| Compound | Symmetry | Case | Method | Remark | Defect formation energy [eV] |
|---|---|---|---|---|---|
| SrPd4In | F-43m | neutral Pd-on-In antisite, 24-atom cell, from the pure elements | DFT (PBEsol) | - | 1.42 |
| Ba₂Bi₂O₂Te₃ | No. 12 | neutral tellurium-site vacancy (VTe) (6-fold site), 27-atom cell, from the pure elements | HSE06 hybrid DFT | doubtful: it includes the strain energy of another functional's geometry | 2.08 |
| Sr₂Au₄AgSn₃ | No. 115 | neutral gold-site vacancy (VAu) (site 2 of 3), 30-atom cell, from the pure elements | PET-MAD-S 1.6 (machine-learned potential) | - | 0.70 |
| palladinite (palladous oxide) | - | neutral fluorine at an interstitial site (Fᵢ), 32-atom cell, O-rich | WC | doubtful: it includes the strain energy of another functional's geometry | -0.25 |
| Ca₃Mg₈La | No. 160 | neutral calcium self-interstitial (Caᵢ), 48-atom cell, from the pure elements | DFT (PBEsol) | doubtful | 2.29 |
| Ta₃Pd₂ | No. 139 | neutral tantalum-site vacancy (VTa) (next to 5 Pd and 9 Ta), 25-atom cell, Pd-rich | DFT (PBEsol) | - | 2.63 |
| TaPdZn₂ | No. 123 | neutral palladium-on-tantalum antisite defect (PdTa), 32-atom cell, from the pure elements | OFR2 | doubtful: it includes the strain energy of another functional's geometry | -0.27 |
| Co₃Pd₂Ni₅ | No. 8 | neutral nickel-site vacancy (VNi) (next to 4 Co and 8 Ni), 30-atom cell, from the pure elements | MACE-MPA-0 (machine-learned potential) | - | 1.58 |
| Ti2Si3C5 | Imm2 | neutral C vacancy (next to 4 Si), 50-atom cell, from the pure elements | HSE06 hybrid DFT | doubtful: it includes the strain energy of another functional's geometry | 2.80 |
| YZr3N4 | Cmmm | neutral Zr vacancy (site 1 of 2), 32-atom cell, from the pure elements | HSE06 hybrid DFT | doubtful: it includes the strain energy of another functional's geometry | 4.21 |
| Ta₃Nb₂TiC₆ | No. 2 | neutral titanium-on-tantalum antisite defect (TiTa) (site 2 of 2), 24-atom cell, from the pure elements | DFT-LDA | doubtful: it includes the strain energy of another functional's geometry | -0.49 |
| CrPt2 | Fmmm | neutral Cr-on-Pt antisite, 36-atom cell, Cr-rich | DFT (PBEsol) | doubtful: it relaxed to a cell whose proportions differ from the given one's by over 8% | 0.34 |
| MgTaRuCo | F-43m | neutral Ru-on-Mg antisite, 32-atom cell, from the pure elements | DFT (PBEsol) | - | 1.65 |
| MgCd₃Zn₂Se₆ | No. 156 | neutral selenium-site vacancy (VSe) (site 3 of 6), 48-atom cell, from the pure elements | DFT (PBEsol) | - | 2.58 |
| Sc₂Zr₃Zn₂ | No. 160 | neutral zirconium-on-scandium antisite defect (ZrSc) (6-fold site), 28-atom cell, from the pure elements | HSE06 hybrid DFT | doubtful: it includes the strain energy of another functional's geometry | 0.50 |
| Hf2Co3Si4 | P21/c | neutral Hf vacancy, 36-atom cell, from the pure elements | DFT (PBEsol) | - | 3.93 |
| Ge₃P₄ | No. 215 | neutral germanium-on-phosphorus antisite defect (GeP), 28-atom cell, Ge-rich | MACE-MPA-0 (machine-learned potential) | - | 0.16 |
| In8PAs6Sb | Cm | neutral As vacancy (site 4 of 6), 32-atom cell, from the pure elements | rev-vdW-DF2 | doubtful: it includes the strain energy of another functional's geometry | 1.69 |
| ordered Sc₀.₁₂₅In₀.₈₇₅N | No. 12 | neutral lithium at an interstitial site (Liᵢ), 32-atom cell, from the pure elements | HSE06 hybrid DFT | doubtful: it includes the strain energy of another functional's geometry | 2.66 |
| Sn₂Ge₄SeTe₅ | No. 6 | neutral tellurium-on-germanium antisite defect (TeGe) (next to 1 Se and 5 Te), 48-atom cell, from the pure elements | SCAN+rVV10 | doubtful: it includes the strain energy of another functional's geometry | 0.98 |
| Sc₂ZrAl₅ | No. 139 | neutral zirconium-on-scandium antisite defect (ZrSc), 32-atom cell, from the pure elements | r2SCAN meta-GGA | - | -0.06 |
| TaCu3Zn2 | P4/mmm | neutral H interstitial, 24-atom cell, from the pure elements | DFT-LDA | doubtful: it includes the strain energy of another functional's geometry | -0.50 |
| CdZn₆O₇ | No. 5 | neutral oxygen-site vacancy (VO) (site 2 of 4), 28-atom cell, from the pure elements | SevenNet-0+D3(BJ) (machine-learned potential) | - | 4.56 |
| RaGaAs | No. 156 | neutral arsenic-on-gallium antisite defect (AsGa), 27-atom cell, from the pure elements | HSE06 hybrid DFT | doubtful: it includes the strain energy of another functional's geometry | 0.28 |